Calculated properties

Formula & Space group & System & Functional & Remark & Result \\
\hline
monoclinic zirconia & - & complex of La incorporated on the Zr sublattice and Al incorporated on the Zr sublattice, charge -1, spin 1/2, about C1 symmetry, nucleus: Zr with 7 O at 2.08 to 2.22 Å, 3.1 Å from the atom with the most spin & HSE06 & this charge is never the stable one & ⁹¹Zr quadrupole coupling constant CQ -21.9 MHz; η_EFG 0.74; Voronoi spin population of the atom -0.006 electrons; local s-channel spin population (PAW-sphere projection) -0.001 electrons; d contribution to the site's PAW-sphere spin magnetisation -0.004 electrons \\
ordered Hf₀.₅Zr₀.₅O₂ & Pc, #7 & complex of a vacancy on the O sublattice and W incorporated on the Hf sublattice, polar orthorhombic phase, Hf and Zr in alternate (001) planes, charge -1, spin 1/2, on the O site with 1 Hf and 2 Zr at a mean 2.11 Å, about C1 symmetry, nucleus: Zr with 7 O at 2.03 to 2.32 Å, 3.44 Å from the atom with the most spin & PBEsol on HSE06 geometries & not checked against measurements; this charge is never the stable one; the ground state is unsure & ⁹¹Zr quadrupole coupling constant CQ -26.0 MHz \\